Calculated properties

With DFT-HSE06, we obtain for BaLaZr2O5 in P4/mmm (on the lattice of BaLaTi2O5) a calculated band gap Eg of 0.00 eV.

Calculations on the titanium tin nitride Ti2SnN in #166 with rVV10 yield an electronic density of states near the Fermi level (within about 0.2 eV) of 0.756 states/eV per atom and a mean carrier speed at the Fermi energy of 3.633 10⁵ m/s.

Calculations on solid hydrogen peroxide (HO) in #92 (at a pressure of 2 GPa) with HSE06+D3 (remark: without LO-TO splitting) yield a maximum zone-center phonon frequency (no LO-TO splitting) of 3388 cm⁻¹.

Calculations on V2TiCN2 in #156 (keeping the TiW2CN2 lattice) with PET-OMat-S (machine-learned potential) (remark: without LO-TO splitting) yield a maximum zone-center phonon frequency (no LO-TO splitting) of 582 cm⁻¹.

Calculations on BaSrTa2N2O4 in I4mm with DFT-r2SCAN yield an electron effective mass m* of 0.52 mₑ.

Calculations on the Cs-Li-Bi compound CsLi5Bi2 in #156 with HSE03 yield a calculated band gap Eg of 0.19 eV.

With DFT-r2SCAN, we obtain for InAl4P5 in I-4 (remark: without LO-TO splitting) a maximum zone-center phonon frequency (no LO-TO splitting) of 441 cm⁻¹.

Calculations on the Ca-Y-Ir-Rh compound CaYIrRh3 in #160 with r²SCAN+SOC yield a cell volume per atom of 17.6 A^3/atom.

With DFT-HSE06, we obtain for BSi2As in I-42d (+0.5% biaxial strain in the (100) plane) a calculated Eg (direct) of 0.610 eV, a strain energy of 0.597 meV per atom and a half-trace of the in-plane stress tensor (compression negative) of 1.176 GPa.

Calculations on the calcium platinum phosphide CaPtP in #194 with DFT-HSE06 (remark: doubtful: it includes the strain energy of another functional's geometry) yield a formation energy of -1.22 eV per atom.

With DFT-PBEsol, we obtain for HfIn3N4 in Pm-3m a formation energy of -0.19 eV per atom.

Calculations on the beryllium lead sulfide BePb3S4 in #121 with DFT-r2SCAN yield a hole effective mass (harmonic mean over directions) of 0.480 mₑ.

With DFT-r2SCAN, we obtain for the Sc-Ni compound ScNi5 in #216 (under biaxial strain of -0.8% in the (111) plane) a unit-cell edge length a of 6.590 Å, a crystallographic density Dx of 7.857 g/cm^3, a mean nearest-neighbor separation of 2.444 Å, a shortest bond length from Sc to its first coordination sphere of 2.721 Å, a longest Sc–neighbour distance in the first coordination sphere of 2.877 Å and an out-of-plane strain normal to (111) of 0.626 %.

Calculations on the Mg-Au-Zn-Ga compound MgAu2ZnGa in #156 with DFT-PBEsol yield a cell volume per atom of 18.0 A^3/atom.

Calculations on the Ti-Ir-Zn compound Ti4IrZn3 in #123 with DFT-PBEsol (remark: without LO-TO splitting) yield a maximum zone-center phonon frequency (no LO-TO splitting) of 299 cm⁻¹.

Calculations on the strontium calcium sulfide SrCaS6 in #81 with PET-OMAD-S (machine-learned potential) yield a formation energy of -1.06 eV per atom.

Calculations on the zinc cadmium mercury sulfide ZnCdHg2S4 in #82 with DFT-r2SCAN yield a cell volume per atom of 24.1 A^3/atom.

Calculations on the gold indium sulfide AuInS2 in #166 with DFT-PBEsol (remark: doubtful) yield a hole effective mass (harmonic mean over directions) of 0.594 mₑ.

Calculations on Mg2AsP3 in #5 with DFT-PBEsol yield a hole effective mass (harmonic mean over directions) of 0.290 mₑ, a Hill shear modulus of 19.67 GPa, an isotropic Young's modulus in the Voigt–Reuss–Hill (VRH) scheme of 51.53 GPa, a ν_VRH of 0.310 and an aggregate compressional wave velocity VP of 5.087 km/s.

Calculations on Al5AsSb4 in #82 with DFT-PBEsol (remark: without LO-TO splitting) yield a maximum zone-center phonon frequency (no LO-TO splitting) of 327 cm⁻¹.

Calculations on the gallium aluminum antimonide Ga4AlSb5 in #44 with LAK (remark: doubtful: it includes the strain energy of another functional's geometry) yield a formation energy of -0.26 eV per atom.

Calculations on La2PTe in R-3m (on the lattice of La2AsTe) with SG4 yield an electronic density of states near the Fermi level (within about 0.2 eV) of 0.444 states/eV per atom, a mean carrier speed at the Fermi energy of 5.159 10⁵ m/s, an orientationally averaged unscreened plasma frequency of 3.470 eV, an intraband plasma energy for polarisation parallel to the basal plane of 3.743 eV, a free-carrier plasma energy in the c direction of 2.844 eV and a ρ × λ (directional average) of 22.94 10⁻¹⁶ Ω m².

With HISS, we obtain for the W-Ag compound W3Ag in #221 a calculated band gap Eg of 0.00 eV.

With DFT-HSE06, we obtain for ilmenite cadmium metastannate a calculated band gap Eg of 2.80 eV. In the lab, CdSnO3 (R-3) shows a band gap of 3.07 eV (ilmenite).

With DFT-r2SCAN, we obtain for Li3Tl2Br5 in C2/m (+0.5% biaxial strain in the (001) plane) a longest Br–neighbour distance in the first coordination sphere of 2.859 Å and an out-of-plane strain normal to (001) of -0.427 %.

With DFT-PBEsol, we obtain for the barium copper oxide BaCu2O3 in #65 a cell volume per atom of 14.6 A^3/atom.

Calculations on GaHf4C2Se in #187 with DFT-HSE06 (remark: doubtful: it includes the strain energy of another functional's geometry) yield a formation energy of -1.08 eV per atom.

Calculations on BeCd3Te4 in Pmm2 with optB86b-vdW yield a calculated Eg (direct) of 0.962 eV.

Calculations on the silver cadmium zirconium telluride Ag2CdZrTe4 in #121 with DFT-PBEsol yield a K0 of 46 GPa.

Calculations on Mo2N (dimolybdenum nitride) in #162 (keeping the V2N lattice) with DFT-r2SCAN yield a lowest zone-center optical phonon frequency (negative if imaginary) of 145.6 cm⁻¹.

With DFT-PBEsol, we obtain for TaS (tantalum monosulfide) in #194 (remark: without LO-TO splitting) a maximum zone-center phonon frequency (no LO-TO splitting) of 395 cm⁻¹.

With DD-PBE0, we obtain for AlNbO4 (aluminum niobate) in #65 (uniaxial ε_[100] = +3%, ε⊥ = 0) a calculated band gap Eg of 3.18 eV.